Relaxed structures from a DFT study of these cases:
- a layer of atomic H on the stepped Ir(211) surface; 15.1 H atoms/nm²
- subsurface interstitial H under the stepped Ir(211) surface
- inward diffusion of H at the stepped Ir(211) surface
- outward diffusion of H at the stepped Ir(211) surface
- the transition state for diffusion of H into the stepped Ir(211) surface

They can include metastable forms, forms that only their symmetry keeps from distorting, and reference structures, such as a clean host or a free molecule. Many lattices were held, and may come from another functional. Learned potentials proposed many of the starting structures, and made any amorphous part.

A slab (11 H and 56 Ir atoms), relaxed in rev-vdW-DF2 with the first 16 atoms held:
67
Lattice="8.6346 0 0 -1.7269 8.4602 0 0 0 23.7" pbc="T T F"
Ir 4.317 1.762 5.5
Ir 6.044 3.878 5.5
Ir -0.864 5.993 5.5
Ir 0.864 8.108 5.5
Ir 6.908 1.41 6.288
Ir 0 3.525 6.288
Ir 1.727 5.64 6.288
Ir 3.454 7.755 6.288
Ir 0.864 1.058 7.076
Ir 2.59 3.173 7.076
Ir 4.317 5.288 7.076
Ir 6.044 7.403 7.076
Ir 3.454 0.705 7.865
Ir 5.181 2.82 7.865
Ir 6.908 4.935 7.865
Ir 0 7.05 7.865
Ir 6.06 0.331 8.615
Ir 7.788 2.454 8.623
Ir 0.889 4.57 8.616
Ir 2.615 6.677 8.63
Ir 1.739 2.103 9.428
Ir 3.472 4.217 9.433
Ir 5.198 6.332 9.426
Ir -1.712 8.448 9.43
Ir 4.309 1.75 10.208
Ir 6.051 3.87 10.198
Ir -0.852 6.003 10.205
Ir 0.879 8.096 10.183
Ir 6.837 1.362 10.932
Ir 0.034 3.603 10.937
Ir 1.748 5.637 10.976
Ir 3.46 7.734 10.975
Ir 0.952 0.985 11.802
H -0.425 2.105 11.768
Ir 2.61 3.164 11.794
Ir 4.329 5.282 11.798
Ir 6.056 7.383 11.793
Ir 3.47 0.711 12.588
Ir 5.185 2.83 12.597
Ir 6.905 4.928 12.59
Ir -0.003 7.03 12.587
Ir 6.074 0.331 13.344
Ir 2.617 6.674 13.348
Ir 0.888 4.562 13.351
Ir 7.764 2.472 13.453
Ir 1.761 2.083 14.195
Ir 3.489 4.204 14.183
Ir 5.193 6.341 14.166
Ir -1.685 8.424 14.204
Ir 4.32 1.748 14.944
Ir -0.858 5.995 14.942
Ir 0.893 8.085 14.879
Ir 6.042 3.888 14.951
Ir 3.423 7.774 15.64
Ir 6.883 1.397 15.689
Ir -0.003 3.55 15.69
Ir 1.713 5.664 15.667
H 8.273 0.314 15.917
H 1.348 2.432 15.921
H 3.069 4.528 15.889
H 3.938 2.072 16.468
H 5.644 4.241 16.467
H -1.267 6.31 16.461
H 6.228 0.146 16.822
H 7.896 2.364 16.835
H 2.821 6.54 16.794
H 0.989 4.507 16.855

A slab (11 H and 56 Ir atoms), relaxed in rev-vdW-DF2 with the first 16 atoms held:
67
Lattice="8.6346 0 0 -1.7269 8.4602 0 0 0 23.7" pbc="T T F"
Ir 4.317 1.762 5.5
Ir 6.044 3.878 5.5
Ir -0.864 5.993 5.5
Ir 0.864 8.108 5.5
Ir 6.908 1.41 6.288
Ir 0 3.525 6.288
Ir 1.727 5.64 6.288
Ir 3.454 7.755 6.288
Ir 0.864 1.058 7.076
Ir 2.59 3.173 7.076
Ir 4.317 5.288 7.076
Ir 6.044 7.403 7.076
Ir 3.454 0.705 7.865
Ir 5.181 2.82 7.865
Ir 6.908 4.935 7.865
Ir 0 7.05 7.865
Ir 6.067 0.338 8.628
Ir 7.793 2.45 8.625
Ir 0.882 4.563 8.627
Ir 2.612 6.679 8.626
Ir 1.74 2.105 9.425
Ir 3.471 4.219 9.428
Ir 5.196 6.333 9.421
Ir -1.713 8.447 9.43
Ir 4.321 1.749 10.203
Ir 6.054 3.871 10.197
Ir -0.85 5.99 10.21
Ir 0.874 8.102 10.186
Ir 6.916 1.407 10.97
Ir 0.006 3.519 10.973
Ir 1.734 5.63 10.965
Ir 3.463 7.75 10.965
Ir 0.874 1.051 11.78
Ir 2.603 3.164 11.78
Ir 4.323 5.288 11.789
Ir 6.051 7.386 11.781
Ir 3.452 0.711 12.572
Ir 5.179 2.821 12.569
Ir 6.891 4.941 12.565
Ir -0.002 7.052 12.553
Ir 6.07 0.344 13.327
Ir 7.792 2.436 13.327
Ir 0.895 4.561 13.327
Ir 2.607 6.676 13.326
Ir 1.76 2.078 14.156
Ir 3.481 4.205 14.163
Ir 5.177 6.352 14.153
Ir -1.693 8.435 14.168
H 7.601 4.386 14.568
Ir 4.321 1.748 14.928
Ir 0.885 8.078 14.862
Ir 5.967 3.854 14.981
Ir -0.855 6.09 14.995
Ir 3.418 7.775 15.614
Ir 6.883 1.398 15.658
Ir 0.057 3.476 15.712
Ir 1.722 5.669 15.658
H 8.271 0.326 15.887
H 3.071 4.533 15.873
H 1.368 2.391 15.954
H 3.909 2.051 16.449
H 5.588 4.21 16.496
H -1.278 6.375 16.512
H 6.266 0.122 16.77
H 7.904 2.338 16.836
H 1.016 4.482 16.835
H 2.844 6.531 16.776

A slab (11 H and 56 Ir atoms), relaxed in rev-vdW-DF2 with the first 16 atoms held:
67
Lattice="8.6346 0 0 -1.7269 8.4602 0 0 0 23.7" pbc="T T F"
Ir 4.317 1.762 5.5
Ir 6.044 3.878 5.5
Ir -0.864 5.993 5.5
Ir 0.864 8.108 5.5
Ir 6.908 1.41 6.288
Ir 0 3.525 6.288
Ir 1.727 5.64 6.288
Ir 3.454 7.755 6.288
Ir 0.864 1.058 7.076
Ir 2.59 3.173 7.076
Ir 4.317 5.288 7.076
Ir 6.044 7.403 7.076
Ir 3.454 0.705 7.865
Ir 5.181 2.82 7.865
Ir 6.908 4.935 7.865
Ir 0 7.05 7.865
Ir 6.066 0.339 8.626
Ir 7.793 2.451 8.625
Ir 0.882 4.564 8.628
Ir 2.611 6.68 8.626
Ir 1.74 2.105 9.426
Ir 3.469 4.218 9.426
Ir 5.196 6.332 9.421
Ir -1.713 8.449 9.425
Ir 4.321 1.75 10.21
Ir 6.052 3.869 10.195
Ir -0.85 5.99 10.207
Ir 0.873 8.101 10.193
Ir 6.915 1.408 10.967
Ir 0.005 3.52 10.975
Ir 1.733 5.632 10.965
Ir 3.464 7.751 10.963
Ir 0.874 1.05 11.777
Ir 2.603 3.167 11.78
Ir 4.324 5.284 11.782
Ir 6.057 7.39 11.771
Ir 3.452 0.713 12.567
Ir 5.186 2.833 12.583
Ir 6.906 4.933 12.582
Ir -0.011 7.046 12.568
Ir 6.072 0.339 13.323
Ir 7.79 2.455 13.333
Ir 0.876 4.562 13.334
Ir 2.613 6.681 13.324
Ir 5.165 6.368 14.131
Ir 1.753 2.088 14.161
Ir 3.477 4.204 14.151
Ir -1.687 8.444 14.159
Ir 4.314 1.752 14.924
Ir 0.888 8.094 14.857
Ir 6.032 3.843 14.98
Ir -0.828 6.025 14.981
Ir 6.892 1.403 15.649
H 6.077 5.614 15.585
Ir 1.727 5.66 15.644
Ir 3.411 7.787 15.623
Ir -0.006 3.532 15.656
H 8.267 0.325 15.887
H 1.329 2.428 15.905
H 3.07 4.537 15.879
H 3.88 2.067 16.436
H 5.588 3.935 16.517
H -0.968 6.451 16.522
H 6.237 0.151 16.78
H 7.913 2.348 16.806
H 1.008 4.467 16.805
H 2.821 6.552 16.779

A slab (11 H and 56 Ir atoms), relaxed in rev-vdW-DF2 with the first 16 atoms held:
67
Lattice="8.6346 0 0 -1.7269 8.4602 0 0 0 23.7" pbc="T T F"
Ir 4.317 1.762 5.5
Ir 6.044 3.878 5.5
Ir -0.864 5.993 5.5
Ir 0.864 8.108 5.5
Ir 6.908 1.41 6.288
Ir 0 3.525 6.288
Ir 1.727 5.64 6.288
Ir 3.454 7.755 6.288
Ir 0.864 1.058 7.076
Ir 2.59 3.173 7.076
Ir 4.317 5.288 7.076
Ir 6.044 7.403 7.076
Ir 3.454 0.705 7.865
Ir 5.181 2.82 7.865
Ir 6.908 4.935 7.865
Ir 0 7.05 7.865
Ir 6.066 0.339 8.627
Ir 7.793 2.45 8.624
Ir 0.882 4.563 8.627
Ir 2.612 6.68 8.626
Ir 1.739 2.104 9.427
Ir 3.471 4.218 9.428
Ir 5.196 6.333 9.421
Ir -1.713 8.448 9.428
Ir 4.321 1.75 10.209
Ir 6.053 3.869 10.193
Ir -0.851 5.99 10.208
Ir 0.873 8.102 10.192
Ir 6.913 1.408 10.97
Ir 0.005 3.518 10.972
Ir 1.733 5.632 10.966
Ir 3.464 7.75 10.965
Ir 0.872 1.05 11.776
Ir 2.603 3.167 11.778
Ir 4.323 5.286 11.786
Ir 6.052 7.387 11.777
Ir 3.454 0.715 12.567
Ir 5.178 2.831 12.59
Ir 6.904 4.926 12.574
Ir -0.007 7.048 12.565
Ir 6.069 0.343 13.328
Ir 7.783 2.452 13.333
Ir 0.874 4.563 13.329
Ir 2.61 6.682 13.323
Ir 5.186 6.351 14.143
Ir -1.691 8.435 14.149
Ir 1.741 2.089 14.155
Ir 3.47 4.216 14.152
Ir -0.862 6.008 14.925
Ir 0.88 8.086 14.859
Ir 4.261 1.737 14.962
Ir 6.046 3.935 14.953
Ir -0.018 3.552 15.649
Ir 1.703 5.668 15.64
Ir 3.419 7.76 15.617
Ir 6.912 1.39 15.675
H 8.264 0.343 15.902
H 1.318 2.438 15.885
H 3.048 4.531 15.866
H 5.486 2.558 16.11
H 3.602 1.92 16.412
H 5.661 4.563 16.379
H -1.243 6.373 16.44
H 6.272 0.121 16.773
H 7.927 2.347 16.809
H 0.986 4.489 16.808
H 2.818 6.53 16.774

A slab (11 H and 56 Ir atoms), relaxed in rev-vdW-DF2 with the first 16 atoms held:
67
Lattice="8.6346 0 0 -1.7269 8.4602 0 0 0 23.7" pbc="T T F"
Ir 4.317 1.762 5.5
Ir 6.044 3.878 5.5
Ir -0.864 5.993 5.5
Ir 0.864 8.108 5.5
Ir 6.908 1.41 6.288
Ir 0 3.525 6.288
Ir 1.727 5.64 6.288
Ir 3.454 7.755 6.288
Ir 0.864 1.058 7.076
Ir 2.59 3.173 7.076
Ir 4.317 5.288 7.076
Ir 6.044 7.403 7.076
Ir 3.454 0.705 7.865
Ir 5.181 2.82 7.865
Ir 6.908 4.935 7.865
Ir 0 7.05 7.865
Ir 6.065 0.338 8.626
Ir 7.794 2.452 8.624
Ir 0.884 4.564 8.625
Ir 2.609 6.68 8.625
Ir 1.739 2.107 9.426
Ir 3.469 4.219 9.427
Ir 5.194 6.333 9.419
Ir -1.714 8.447 9.427
Ir 4.32 1.75 10.2
Ir 6.051 3.87 10.201
Ir -0.852 5.988 10.198
Ir 0.876 8.106 10.203
Ir 6.916 1.409 10.965
Ir 0.006 3.521 10.975
Ir 1.729 5.632 10.968
Ir 3.462 7.748 10.966
Ir 0.875 1.054 11.771
Ir 2.606 3.163 11.777
Ir 4.321 5.285 11.778
Ir 6.032 7.405 11.759
Ir 3.446 0.709 12.577
Ir 5.186 2.828 12.568
Ir 6.914 4.915 12.568
Ir 0.011 7.048 12.56
Ir 6.063 0.345 13.331
Ir 7.792 2.453 13.335
Ir 0.891 4.556 13.327
Ir 2.607 6.676 13.328
H 6.764 6.75 13.8
Ir 0.052 0.041 14.2
Ir 1.756 2.1 14.164
Ir 3.487 4.189 14.168
Ir 5.102 6.308 14.209
Ir 4.334 1.778 14.886
Ir 6.043 3.866 14.939
Ir 0.866 8.091 14.896
Ir -0.81 5.969 15.017
Ir 3.446 7.765 15.634
Ir 6.88 1.426 15.658
Ir -0.018 3.538 15.66
Ir 1.726 5.651 15.657
H 8.286 0.363 15.91
H 1.34 2.439 15.899
H 3.048 4.491 15.886
H 3.651 0.552 16.122
H 5.636 4.219 16.449
H -1.243 6.314 16.519
H 6.278 0.133 16.776
H 7.894 2.375 16.821
H 1.006 4.464 16.817
H 2.883 6.494 16.768

A slab (11 H and 56 Ir atoms), relaxed in rev-vdW-DF2 with the first 16 atoms held:
67
Lattice="8.6346 0 0 -1.7269 8.4602 0 0 0 23.7" pbc="T T F"
Ir 4.317 1.762 5.5
Ir 6.044 3.878 5.5
Ir -0.864 5.993 5.5
Ir 0.864 8.108 5.5
Ir 6.908 1.41 6.288
Ir 0 3.525 6.288
Ir 1.727 5.64 6.288
Ir 3.454 7.755 6.288
Ir 0.864 1.058 7.076
Ir 2.59 3.173 7.076
Ir 4.317 5.288 7.076
Ir 6.044 7.403 7.076
Ir 3.454 0.705 7.865
Ir 5.181 2.82 7.865
Ir 6.908 4.935 7.865
Ir 0 7.05 7.865
Ir 6.067 0.335 8.625
Ir 7.794 2.45 8.625
Ir 0.883 4.564 8.626
Ir 2.611 6.68 8.627
Ir 1.74 2.105 9.425
Ir 3.471 4.219 9.426
Ir 5.196 6.333 9.421
Ir -1.714 8.446 9.43
Ir 4.325 1.748 10.201
Ir 6.051 3.865 10.193
Ir -0.853 5.989 10.197
Ir 0.88 8.108 10.194
Ir 6.918 1.408 10.968
Ir 0.01 3.518 10.969
Ir 1.732 5.63 10.964
Ir 3.463 7.748 10.969
Ir 0.865 1.057 11.777
Ir 2.611 3.16 11.772
Ir 4.315 5.295 11.789
Ir 6.041 7.397 11.79
Ir 6.844 4.901 12.544
Ir 0.012 7.112 12.536
Ir 3.45 0.714 12.583
Ir 5.181 2.82 12.575
Ir 6.073 0.336 13.333
Ir 7.791 2.455 13.34
Ir 0.955 4.505 13.334
Ir 2.612 6.675 13.34
H -0.424 5.629 13.426
Ir 1.75 2.088 14.177
Ir 3.492 4.195 14.179
Ir 5.184 6.349 14.175
Ir -1.697 8.433 14.179
Ir 4.333 1.776 14.891
Ir 6.04 3.878 14.948
Ir 0.843 8.074 14.901
Ir -0.928 6.057 15.173
Ir 3.447 7.763 15.63
Ir 6.877 1.426 15.654
Ir -0.041 3.557 15.66
Ir 1.699 5.663 15.66
H 8.271 0.346 15.885
H 1.318 2.443 15.892
H 3.038 4.508 15.88
H 3.693 0.524 16.122
H 5.603 4.238 16.448
H 7.333 6.35 16.687
H 6.298 0.113 16.765
H 7.898 2.362 16.811
H 0.987 4.475 16.817
H 2.881 6.493 16.757

A slab (11 H and 56 Ir atoms), relaxed in rev-vdW-DF2 with the first 16 atoms held:
67
Lattice="8.6346 0 0 -1.7269 8.4602 0 0 0 23.7" pbc="T T F"
Ir 4.317 1.762 5.5
Ir 6.044 3.878 5.5
Ir -0.864 5.993 5.5
Ir 0.864 8.108 5.5
Ir 6.908 1.41 6.288
Ir 0 3.525 6.288
Ir 1.727 5.64 6.288
Ir 3.454 7.755 6.288
Ir 0.864 1.058 7.076
Ir 2.59 3.173 7.076
Ir 4.317 5.288 7.076
Ir 6.044 7.403 7.076
Ir 3.454 0.705 7.865
Ir 5.181 2.82 7.865
Ir 6.908 4.935 7.865
Ir 0 7.05 7.865
Ir 6.066 0.339 8.628
Ir 7.792 2.451 8.626
Ir 0.882 4.564 8.627
Ir 2.612 6.68 8.625
Ir 1.74 2.106 9.427
Ir 3.47 4.219 9.427
Ir 5.197 6.333 9.422
Ir -1.713 8.451 9.423
Ir 4.322 1.751 10.209
Ir 6.054 3.87 10.197
Ir -0.849 5.992 10.204
Ir 0.873 8.102 10.189
Ir 6.912 1.407 10.97
Ir 0.005 3.519 10.974
Ir 1.733 5.632 10.965
Ir 3.464 7.749 10.964
Ir 0.869 1.051 11.781
Ir 2.605 3.164 11.776
Ir 4.324 5.286 11.786
Ir 6.057 7.389 11.773
Ir 3.45 0.711 12.565
Ir 5.186 2.832 12.589
Ir 6.904 4.93 12.582
Ir -0.013 7.049 12.562
Ir 6.073 0.329 13.326
Ir 7.784 2.456 13.331
Ir 0.877 4.559 13.329
Ir 2.605 6.682 13.325
Ir 3.462 4.194 14.142
Ir 1.751 2.086 14.162
Ir 5.177 6.361 14.162
Ir -1.689 8.437 14.165
Ir 4.311 1.742 14.925
Ir -0.831 6.007 14.927
Ir 0.881 8.092 14.858
Ir 6.032 3.865 15.012
Ir 6.893 1.401 15.649
H 5.388 5.39 15.646
Ir 1.712 5.664 15.642
Ir 3.405 7.783 15.623
Ir -0.013 3.538 15.653
H 8.264 0.317 15.891
H 1.332 2.435 15.897
H 3.032 4.513 15.866
H 3.886 2.044 16.443
H -1.184 6.362 16.452
H 5.766 3.82 16.59
H 6.239 0.149 16.776
H 7.933 2.332 16.796
H 0.993 4.482 16.807
H 2.815 6.538 16.776

A slab (11 H and 56 Ir atoms), relaxed in rev-vdW-DF2 with the first 16 atoms held:
67
Lattice="8.6346 0 0 -1.7269 8.4602 0 0 0 23.7" pbc="T T F"
Ir 4.317 1.762 5.5
Ir 6.044 3.878 5.5
Ir -0.864 5.993 5.5
Ir 0.864 8.108 5.5
Ir 6.908 1.41 6.288
Ir 0 3.525 6.288
Ir 1.727 5.64 6.288
Ir 3.454 7.755 6.288
Ir 0.864 1.058 7.076
Ir 2.59 3.173 7.076
Ir 4.317 5.288 7.076
Ir 6.044 7.403 7.076
Ir 3.454 0.705 7.865
Ir 5.181 2.82 7.865
Ir 6.908 4.935 7.865
Ir 0 7.05 7.865
Ir 6.066 0.338 8.628
Ir 7.791 2.449 8.625
Ir 0.884 4.563 8.623
Ir 2.613 6.681 8.627
Ir 1.743 2.104 9.429
Ir 3.472 4.215 9.43
Ir 5.193 6.333 9.425
Ir -1.717 8.449 9.433
Ir 4.323 1.745 10.208
Ir 6.049 3.864 10.192
Ir -0.865 6.001 10.177
Ir 0.874 8.104 10.185
Ir 6.912 1.405 10.974
Ir 0.009 3.485 10.962
Ir 1.766 5.635 10.955
Ir 3.463 7.751 10.971
Ir 0.873 1.053 11.786
Ir 2.614 3.159 11.787
Ir 4.322 5.286 11.795
Ir 6.045 7.392 11.789
H -0.035 5.306 11.972
Ir 3.453 0.714 12.577
Ir 5.184 2.823 12.591
Ir 6.855 4.916 12.597
Ir -0.005 7.101 12.586
Ir 6.07 0.34 13.339
Ir 7.787 2.445 13.345
Ir 2.618 6.685 13.343
Ir 0.918 4.534 13.387
Ir 1.755 2.085 14.183
Ir 3.489 4.206 14.181
Ir 5.192 6.349 14.165
Ir -1.691 8.434 14.19
Ir 4.319 1.754 14.942
Ir 6.051 3.88 14.942
Ir -0.86 6 14.942
Ir 0.892 8.093 14.879
Ir 3.421 7.779 15.634
Ir 6.885 1.417 15.663
Ir -0.023 3.54 15.669
Ir 1.716 5.673 15.664
H 8.27 0.338 15.904
H 1.326 2.424 15.909
H 3.07 4.54 15.889
H 3.947 2.082 16.467
H 5.661 4.254 16.453
H -1.261 6.334 16.457
H 6.247 0.158 16.789
H 7.886 2.363 16.83
H 0.985 4.486 16.821
H 2.813 6.553 16.8

A slab (11 H and 56 Ir atoms), relaxed in rev-vdW-DF2 with the first 16 atoms held:
67
Lattice="8.6346 0 0 -1.7269 8.4602 0 0 0 23.7" pbc="T T F"
Ir 4.317 1.762 5.5
Ir 6.044 3.878 5.5
Ir -0.864 5.993 5.5
Ir 0.864 8.108 5.5
Ir 6.908 1.41 6.288
Ir 0 3.525 6.288
Ir 1.727 5.64 6.288
Ir 3.454 7.755 6.288
Ir 0.864 1.058 7.076
Ir 2.59 3.173 7.076
Ir 4.317 5.288 7.076
Ir 6.044 7.403 7.076
Ir 3.454 0.705 7.865
Ir 5.181 2.82 7.865
Ir 6.908 4.935 7.865
Ir 0 7.05 7.865
Ir 6.067 0.337 8.625
Ir 7.792 2.449 8.626
Ir 0.882 4.564 8.628
Ir 2.613 6.681 8.626
Ir 1.741 2.104 9.425
Ir 3.471 4.218 9.426
Ir 5.195 6.333 9.422
Ir -1.715 8.448 9.43
Ir 4.324 1.748 10.207
Ir 6.053 3.867 10.188
Ir -0.851 5.993 10.201
Ir 0.873 8.101 10.182
Ir 6.914 1.407 10.972
Ir 0.007 3.518 10.97
Ir 1.734 5.63 10.964
Ir 3.461 7.749 10.968
Ir 0.866 1.06 11.781
Ir 2.613 3.159 11.776
Ir 4.312 5.292 11.791
Ir 6.048 7.391 11.782
Ir 6.842 4.902 12.549
Ir 0.01 7.116 12.533
Ir 3.455 0.716 12.579
Ir 5.18 2.821 12.591
Ir 6.069 0.338 13.329
Ir 7.786 2.451 13.341
Ir 0.95 4.504 13.333
Ir 2.61 6.68 13.34
H -0.424 5.636 13.438
Ir 1.75 2.082 14.178
Ir 3.486 4.205 14.176
Ir 5.186 6.352 14.161
Ir -1.703 8.436 14.183
Ir 4.309 1.753 14.941
Ir 6.046 3.888 14.944
Ir 0.873 8.081 14.878
Ir -0.942 6.062 15.188
Ir 3.409 7.786 15.626
Ir 6.869 1.422 15.657
Ir -0.042 3.56 15.659
Ir 1.686 5.68 15.658
H 8.258 0.339 15.893
H 1.314 2.44 15.889
H 3.046 4.54 15.872
H 5.616 4.242 16.447
H 3.91 2.083 16.459
H 7.323 6.359 16.702
H 6.25 0.151 16.779
H 7.897 2.357 16.804
H 0.987 4.482 16.812
H 2.806 6.546 16.777
